r²SCAN run on alpha-quartz silicon(IV) oxide, As substitutional on Si next to a Sn substitutional on Si, charge state +1 (remark: such values missed their lab check) finished: initial-state O 1s binding-energy shift from the perfect crystal (one atom 0.8 Å from the defect's centre) = 2.35 eV, initial-state O 1s binding-energy shift from the perfect crystal (one atom 2.3 Å from the defect's centre) = 2.43 eV, initial-state O 1s binding-energy shift from the perfect crystal (one atom 2.4 Å from the defect's centre) = 1.02 eV, initial-state O 1s binding-energy shift from the perfect crystal (one atom 2.8 Å from the defect's centre, the lower in value of 2 sorts there) = 1.00 eV, initial-state O 1s binding-energy shift from the perfect crystal (one atom 2.8 Å from the defect's centre, the higher in value of 2 sorts there) = 2.42 eV, initial-state O 1s binding-energy shift from the perfect crystal (one atom 3.0 Å from the defect's centre) = 2.36 eV
r²SCAN run on monoclinic hafnium zirconate (HfZrO4) (Pc, No. 7), Al substitutional on Zr next to a Si substitutional on Hf, -1 charge state, polar o-phase, Hf and Zr ordered on alternate (001) planes (remark: such values missed their lab check) finished: initial-state O 1s binding-energy shift from the perfect crystal (one atom 1.4 Å from the defect's centre) = -0.74 eV, initial-state O 1s binding-energy shift from the perfect crystal (one atom 1.6 Å from the defect's centre) = -0.35 eV, initial-state O 1s binding-energy shift from the perfect crystal (one atom 2.2 Å from the defect's centre) = 0.08 eV, initial-state O 1s binding-energy shift from the perfect crystal (one atom 2.4 Å from the defect's centre) = -0.34 eV, initial-state O 1s binding-energy shift from the perfect crystal (one atom 2.5 Å from the defect's centre) = 0.00 eV, initial-state O 1s binding-energy shift from the perfect crystal (one atom 2.6 Å from the defect's centre) = -0.58 eV
r²SCAN run on baddeleyite-type hafnium(IV) oxide, S substitutional on O next to an O monovacancy, net charge 0, at the O lattice position having 3 Hf atoms 2.04 to 2.14 Å away (remark: such values missed their lab check) finished: initial-state O 1s binding-energy shift from the perfect crystal (one atom 2.5 Å from the defect's centre, the lower in value of 2 sorts there) = 0.02 eV, initial-state O 1s binding-energy shift from the perfect crystal (one atom 2.5 Å from the defect's centre, the higher in value of 2 sorts there) = 0.22 eV, initial-state O 1s binding-energy shift from the perfect crystal (one atom 2.7 Å from the defect's centre) = 0.08 eV, initial-state O 1s binding-energy shift from the perfect crystal (one atom 3.3 Å from the defect's centre) = -0.01 eV, initial-state O 1s binding-energy shift from the perfect crystal (one atom 3.4 Å from the defect's centre) = -0.16 eV, initial-state O 1s binding-energy shift from the perfect crystal (mean over 2 atoms 3.5 Å from the defect's centre, the lower in value of 2 sorts there) = 0.03 eV